First-principles data

When a pair made of substitutional C on the O site and substitutional Mo on the In site in cubic indium oxide (q = +1, point group C1) is calculated with HSE06 at r2SCAN's lattice, the d(C–Mo) at the defect is 1.758 angstrom. When the gas-phase dissociative ionization e⁻ + SiH2Me → SiH2⁺ + CH3 + 2 e⁻ is calculated with ωB97M-V//ωB97X-D3(BJ) (remark: not checked against measurements), the reaction threshold energy from thermochemistry at 0 K is 11.71 eV. We ran ωB97M-V//ωB97X-D3(BJ) on the gas-phase protolysis MoO2Cl2 + CH3CH(CH3)OH → MoO2(CH3CH(CH3)O)Cl + HCl (remark: this method missed its lab check on activation energies) and found that its enthalpic barrier at 298 K from infinitely separated reactants along the singlet reaction path is 17.9 kJ mol⁻¹. When SiBr2 on Mo(111) is calculated with r2SCAN+rVV10//rev-vdW-DF2 (remark: the same calculation in rev-vdW-DF2 missed its lab check), the surface binding energy of the adsorbate, Eb (negative if bound) is -4.16 eV and the ΔEf (vs. HBr(g), SiH4(g), H2(g)) is -4.10 eV. When the vapor-phase ligand metathesis of MoO2F2 with SiH2Cl2 giving MoO2ClF and SiH2ClF is calculated with transition-state theory with Eckart tunneling on ωB97M-V//ωB97X-D3(BJ) (remark: not checked against measurements), the log10(k∞/cm³ molecule⁻¹ s⁻¹) at 100 °C is -21.7, the log10(k∞/cm³ molecule⁻¹ s⁻¹) at 200 °C is -20.3, the log10(k∞/cm³ molecule⁻¹ s⁻¹) at 300 °C is -19.3 and the log10(k∞/cm³ molecule⁻¹ s⁻¹) at 400 °C is -18.6. When HfO2 in the monoclinic P21/c phase with cation-site fractions of 3.12% Al and 3.12% Sc and a compensating O-site vacancy fraction of 1.56% (σ = 0, single SQS configuration, Hf30AlScO63) is calculated with r2SCAN (remark: not checked against measurements), the shortest pseudocubic lattice parameter is 5.116 angstrom, the second-longest pseudocubic lattice parameter is 5.167 angstrom and the maximum pseudocubic lattice parameter is 5.275 angstrom. When an O atom (bonded to 1 In and 3 Zn; 3.49 Å from the defect) (the higher in coupling of 2 such) at an O vacancy holding one H (charge -1; as H on metal; the missing O was bonded to 2 In and 2 Zn; nearest metals Zn at 1.8 Å, In at 2.0 Å, Zn at 2.3 Å, In at 2.7 Å and In at 3.7 Å) in amorphous oxide with a metal composition of In:Ga:Zn = 5:1:6 is calculated with HSE06 on r2SCAN geometries (remark: such values missed their lab check; a learned potential made the glass; it may ionize in a larger cell; metals trap two of the electrons, and in HSE06 such forms are almost never as stable as charge +1), the ¹⁷O quadrupolar coupling constant C_Q is 3.18 MHz. We ran r2SCAN + T-matrix and Boltzmann transport on substitutional W on the Sn site in rutile tin dioxide (P42/mnm) (q = +2, defect density 1×10²⁰ cm⁻³, RTA at 300 K, without phonon-carrier scattering) (remark: this method missed its lab check on dopants that give free carriers; the defect's scattering is probably a little low; the change in the bonds probably reaches beyond the atoms calculated) and found that its frequency below which phonons carry 50% of the heat is 2.6 THz and its phonon MFP at 50% thermal conductivity accumulation is 68 nm. When atomic site-swapping disorder in vanadium disilicide (P6222) (degree of long-range order η = 0.76, 1 for perfect order, 0 for a random alloy, no lattice vibrations, isotropic average) is calculated with LDA + Kubo-Greenwood on PBEsol geometries (remark: not checked against measurements; the host has few or slow carriers, so it may be off severalfold), the residual resistivity ρ0 is 206 micro-ohm cm. When the reaction SiH2(g) + H* → SiH3* (insertion in a surface bond) at a surface Si atom at a step's edge on hydrogen-terminated 4H-SiC (000-1) with bilayer-height steps (A = 2.62 nm² per surface cell) is calculated with r2SCAN+rVV10, the zero-point energy correction to the activation energy from the adsorbed state is -0.02 eV. We ran r2SCAN + harmonic transition-state theory on near-interfacial V_O in an amorphous HfO2/InGaZnO4 bilayer, both layers amorphous (0.7 Å into the amorphous HfO2 from interface 2, total charge +2, reaction: H in the O vacancy + H on a nearby anion → the vacancy + H2) (remark: one path at one site in one model; the reactants have a lower arrangement; only H's modes are counted; no tunnelling; not checked against measurements) and found that its forward-rate isotope ratio, H over D, at T = 125 °C is 2.5 and its forward-rate isotope ratio, H over D, at T = 400 °C is 1.9. When the gas-phase reaction HfCl3Br → HfCl2Br + Cl is calculated with a collision-limit estimate on ωB97M(2)//PBE0-D3(BJ) (remark: not checked against measurements), the upper bound on log10(k∞/s⁻¹) at 200 °C is -38.2, the upper bound on log10(k∞/s⁻¹) at 300 °C is -28.5 and the upper bound on log10(k∞/s⁻¹) at 400 °C is -21.8. When CrB-type strontium monosilicide (Cmcm) (structure optimized with r2SCAN, axes chosen so that b > a > c) is calculated with r2SCAN + Boltzmann transport with a constant mean free path (remark: not checked against measurements), the Δρ⊥/ρ0 (orbital, averaged over three axes, Bλ = 100 T·nm) is 1.1 %, the Δρ⊥/ρ0 (orbital, averaged over three axes, Bλ = 1000 T·nm) is 57 %, the orbital LMR at B × MFP = 100 T nm (mean of three axes) is 0.30 % and the orbital LMR at B × MFP = 1000 T nm (mean of three axes) is 7.8 %. We ran r2SCAN+rVV10 on an unsupported (111) nanosheet comprising 5 cationic layers of orthorhombic Pca21-HfO2 (polarized along c, with F⁻ adsorbates on the positive surface and fluorine substituted for oxygen on the negative, each at a coverage of 1 per 45 Å²) (remark: not checked against measurements; the k-mesh can miss a band edge) and found that its electron affinity (EA) based on the bulk conduction band edge, on the face with positive polarisation charge is 2.96 eV and its electron affinity from the bulk CBM at the negative polar surface is 2.30 eV. We ran LAK + Boltzmann transport on D022 Al3Hf(112) roughened by 0.5 monolayer of its own atoms on random lattice sites (ensemble average over 2 supercells, each 116 Å² in surface area) (remark: the same calculation in r2SCAN missed its lab check on pure metals) and found that its non-specularity 1 − p of electron scattering (0 if specular) is 0.884, its direction-averaged (ρ − ρ_bulk)·d per surface of a thick film is 23.38 μΩ cm nm, its one surface's contribution to (ρ − ρ0)d in a thick film with current along [11-1] is 26.90 μΩ cm nm and its one surface's contribution to (ρ − ρ0)d in a thick film with current along [1-10] is 19.84 μΩ cm nm. When the gas-phase dissociative electron attachment e⁻ + ScCp2 → ScCp + Cp⁻ is calculated with B2GP-PLYP-D3(BJ)//ωB97X-D3(BJ) (remark: not checked against measurements), the reaction threshold energy from thermochemistry at 0 K is 2.82 eV. When TS2 for cleavage of the Si–N bond of Si(NHSiH3)2(OH)–NHSiH3 (silicon nitride cluster model) by aqueous H2SO4 (3 further explicit waters, etchant at 1 mol/L, its parts already together, associative path; at this point: H transfer) is calculated with B3LYP-D4/C-PCM, the Si–N_LG distance (LG: leaving group) is 2.017 angstrom and the abs(ν_imag) is 960 1/cm. When Hf0.5Zr0.5O2:Ga (Pca2₁, 6.25% cation-site substitution, 1.56% of O sites vacant for charge balance) (in-plane lattice fixed to the polar phase's (111) plane at -1% biaxial strain, most stable orientation of this phase, one Hf15Zr15Ga2O63 special quasirandom structure) is calculated with LDA (remark: not checked against measurements), the shortest pseudocubic lattice parameter is 4.976 angstrom, the second-longest pseudocubic lattice parameter is 4.992 angstrom and the maximum pseudocubic lattice parameter is 5.161 angstrom. When gaseous WCp⁻ (triplet, anion of: (cyclopentadienyl)tungsten) is calculated with PBE0-D3(BJ)//ωB97X-D3(BJ) (remark: the singlet is spin-contaminated, so the true gap is probably about twice this; a ground state's spin is unsure), the triplet-to-singlet electronic energy change is 0.14 eV. We ran r2SCAN+rVV10 on rev-vdW-DF2 geometries on an ordered monolayer of the phosphonic acid C11H25O3P (R-PO(OH)2 → RPO3H* + H*, R = undecyl, H* on a surface anion) on unmodified ZrO2(-111) in the monoclinic phase (2.25 × 10¹⁴ molecules/cm², 1 per cell) (remark: not checked against measurements; protons moved, so the layer isn't quite the equation's product) and found that its grafting energy per molecule from the vapour onto the ungrafted surface (favourable when negative) is -4.52 eV. We ran r2SCAN+rVV10 on a free-standing (110) slab of monoclinic (P21/c) Hf0.5Zr0.5O2 with 8 cation layers (Hf and Zr ordered in alternating planes, 2 × (O → 2 F) per face per 38 Å² surface cell) (remark: not checked against measurements) and found that its average bond distance in metal layer 7 counting from the face with the higher vacuum energy is 2.126 angstrom and its average bond distance in metal layer 8 counting from the face with the higher vacuum energy is 2.050 angstrom. We ran r2SCAN on a Ga atom (bonded to 4 O; 3.69 Å from the defect) at an O vacancy holding one H (charge -1; as H on metal; the missing O was bonded to 3 Ga; nearest metals Ga at 1.1 Å, Ga at 1.6 Å, Ga at 2.5 Å, Ga at 3.1 Å and Ga at 3.4 Å) in amorphous Ga2O3 (a-Ga2O3) (remark: such values missed their lab check; a learned potential made the glass; metals trap two of the electrons, and in HSE06 such forms are almost never as stable as charge +1) and found that its ⁷¹Ga C_Q is 31.7 MHz and its electric-field-gradient (EFG) asymmetry η is 0.89. We ran PBE0-D3(BJ)//ωB97X-D3(BJ) on gaseous Ir(NH2)2 (name: diamidoiridium) (remark: not checked against measurements; a ground state's spin is unsure) and found that its adiabatic ionization energy is 7.90 eV. When (ethylcyclopentadienyl)(pyrrolyl)ruthenium adsorbed on amorphous Ta2O5 with 4.7 OH per nm² (1.27 nm² cell) is calculated with r2SCAN+rVV10 (remark: one patch of a glass that a learned potential made; the slab has a lower form), the closest N···Ta contact, N of the molecule to Ta of the surface is 2.36 angstrom and the Bader charge of the adsorbate is 0.11 e. When monoclinic (P21/c) HfO2 with Ce on 6.25% of the cation sites (clamped to the polar phase's (001) plane at +2% biaxial strain, in its own lowest orientation, one quasi-random Hf30Ce2O64 cell) is calculated with r2SCAN (remark: not checked against measurements), the shortest pseudocubic lattice parameter is 5.156 angstrom, the second-longest pseudocubic lattice parameter is 5.159 angstrom and the maximum pseudocubic lattice parameter is 5.374 angstrom. When the gas-phase dissociative electron attachment e⁻ + GaCl(NEtMe) → GaCl + NEtMe⁻ is calculated with PBE0-D3(BJ)//ωB97X-D3(BJ) (remark: not checked against measurements), the reaction threshold energy from thermochemistry at 0 K is 0.32 eV. When the transition state of the gas-phase ligand metathesis of Nb(CH3)3Cl2 with SiH2Cl2 yielding Nb(CH3)2Cl3 and SiH2ClCH3 (singlet PES) is calculated with ωB97X-D3(BJ), the imaginary-mode wavenumber (magnitude) is 215 1/cm and the Hirshfeld fragment charge (first reactant) is 0.08 e. When SiGe (F-43m) at a substitutional B doping level of 7.3×10²⁰ cm⁻³ (Ge-site dopant fraction x = 3.12%) (ordered alloy, neutral dopants in a periodic supercell, undoped r2SCAN lattice parameters, without SOC) is calculated with TASK on r2SCAN geometries (remark: the same calculation in HSE06 missed its lab check), the m_opt (pristine host, rigid-band model, equal hole density) is 0.293 m0 and the unscreened plasmon energy of the undoped host at matched hole density in the rigid-band approximation (RBA) is 1.86 eV. We ran optB88-vdW//rev-vdW-DF2 on the reaction CH3NCH* → CH3NC* + H* on Ru(0001) (remark: not checked against measurements) and found that its reaction energy with each species adsorbed separately is 0.10 eV. When *CH3CH(CH3)NCCH2 → *CH3C(CH3)NCCH2 + *H on the Ni/Si-terminated NiSi(111) facet is calculated with optB88-vdW//rev-vdW-DF2 (remark: the same calculation in rev-vdW-DF2 missed its lab check), the transition-state energy relative to the adsorbed reactant is 1.01 eV and the apparent activation barrier, referenced to the gas-phase reactant is -1.68 eV. We ran B3LYP-D4/C-PCM with no outer waters on the neutral complex [B(H3SiO4)(OH)2] in water (trigonal planar, singlet, ligand bound by 1 O, protonated at O ×3; ligand, in any protonation state: silicate) and found that its r(B–O_lig) is 1.374 angstrom and its length of the B–O(H) bond is 1.369 angstrom. We ran HSE06 on r2SCAN+rVV10 geometries on antipolar orthorhombic Pbca Hf0.5Zr0.5O2 with a germanium cation fraction of 6.25% (in-plane lattice fixed to the polar phase's (001) plane at -2% biaxial strain, most stable orientation of this phase, one Hf15Zr15Ge2O64 special quasirandom structure) (remark: not checked against measurements) and found that its theoretical band-gap energy (counting any defect levels) is 5.18 eV.